{"compound": "Ti3Co2Al", "space_group": "#123", "method": "DFT-r2SCAN", "Ti-3d N(E_F) per eV per Ti atom": 0.87, "Co-3d N(E_F) per eV per Co atom": 0.18, "Al-3p N(E_F) per eV per Al atom": 0.071}
{"compound": "Sc4IrPd2Zn", "space_group": "#166", "method": "DFT-r2SCAN", "Im ε_inter at ħω = 0.5 eV": 92, "Im ε_inter at ħω = 0.75 eV": 47, "Im ε_inter at ħω = 1 eV": 22, "Im ε_inter at ħω = 1.25 eV": 14, "Im ε_inter at ħω = 1.5 eV": 9.7, "Im ε_inter at ħω = 2 eV": 9.8}
{"compound": "BaZr2As2O", "space_group": "#123", "method": "DFT-r2SCAN", "CIELAB lightness L*": 61, "CIE 1976 a* coordinate": 1, "CIE b*": -8, "CIELAB chroma": 8}
{"compound": "ScRh4PdGa2", "space_group": "#123", "method": "DFT-r2SCAN", "Sc-3d N(E_F) per eV per Sc atom": 0.18, "Rh-4d N(E_F) per eV per Rh atom": 1.00, "Pd-4d N(E_F) per eV per Pd atom": 1.30, "Ga-4s N(E_F) per eV per Ga atom": 0.020, "Ga-4p N(E_F) per eV per Ga atom": 0.17}
{"compound": "cubic Rb2S", "method": "r²SCAN+rVV10", "average partial charge on rubidium by Bader partitioning [e]": 0.77, "average partial charge on sulfur by Bader partitioning [e]": -1.53}
{"compound": "NaAcTiO4", "space_group": "P4/nmm", "method": "DFT-r2SCAN", "average volume of sodium atoms by Bader partitioning [Å³]": 9.1, "average volume of actinium atoms by Bader partitioning [Å³]": 20.1, "average volume of titanium atoms by Bader partitioning [Å³]": 7.3, "average volume of oxygen atoms by Bader partitioning [Å³]": 15.1}
{"compound": "RhIrBi6", "space_group": "#12", "method": "r²SCAN+rVV10", "cell volume per atom [A^3/atom]": 28.2}
{"compound": "Zr4IrC2", "space_group": "#63", "method": "DFT-r2SCAN", "stiffness matrix element C11 [GPa]": 326, "stiffness matrix element C12 [GPa]": 132, "stiffness matrix element C13 [GPa]": 115, "stiffness matrix element C22 [GPa]": 304, "stiffness matrix element C23 [GPa]": 119, "stiffness matrix element C33 [GPa]": 288}
{"compound": "shandite Rh3Sn2S2", "space_group": "#166", "method": "DFT-r2SCAN", "occupation n_4d per Rh atom": 8.2, "DOS-weighted average of E − E_F over occupied Rh 4d states [eV]": -3.13, "occupation n_5s per Sn atom": 1.5, "DOS-weighted average of E − E_F over occupied Sn 5s states [eV]": -7.78, "occupation n_5p per Sn atom": 2.3, "DOS-weighted average of E − E_F over occupied Sn 5p states [eV]": -4.01}
{"compound": "Ti3Pd4Zn2", "space_group": "#12", "method": "DFT-r2SCAN", "occupation n_3d per Ti atom": 2.9, "DOS-weighted average of E − E_F over occupied Ti 3d states [eV]": -2.29, "occupation n_4d per Pd atom": 9.2, "DOS-weighted average of E − E_F over occupied Pd 4d states [eV]": -3.92, "occupation n_3d per Zn atom": 9.9, "DOS-weighted average of E − E_F over occupied Zn 3d states [eV]": -7.74}
{"compound": "Fe2Ni7", "space_group": "#189", "method": "DFT-r2SCAN", "R at λ = 450 nm [%]": 66, "R at λ = 550 nm [%]": 66, "R at λ = 633 nm [%]": 66, "R at λ = 650 nm [%]": 67}
{"compound": "Hf3Rh2Al3", "space_group": "#189", "method": "DFT-r2SCAN", "cell volume per atom [A^3/atom]": 17.9}
{"compound": "Ba2CaAl2Ge2", "space_group": "#71", "method": "DFT-r2SCAN", "stiffness matrix element C44 [GPa]": 13.6, "stiffness matrix element C55 [GPa]": 16.9, "stiffness matrix element C66 [GPa]": 31.0}
{"compound": "Y4Cu2Ga5", "space_group": "P2/m", "method": "DFT-r2SCAN", "unscreened Drude ħω_p [eV]": 4.23, "minimum unscreened ħω_p over polarizations [eV]": 3.14, "ħω of the lowest plasmon [eV]": 13.98, "−ε′/ε″ (633 nm)": 0.23, "solar absorptance at zero transmittance [%]": 38, "light transmittance τ_v of a 10 nm layer [%]": 28}
{"compound": "Ba5Sn4", "space_group": "#12", "method": "DFT-r2SCAN", "average volume of barium atoms by Bader partitioning [Å³]": 33.5, "average volume of tin atoms by Bader partitioning [Å³]": 50.8}
{"compound": "SrMg2Au2Zn2", "space_group": "#166", "method": "DFT-r2SCAN", "bulk resistivity times mean free path along the axis where the product is largest [×10⁻¹⁶ Ω m²]": 23.9}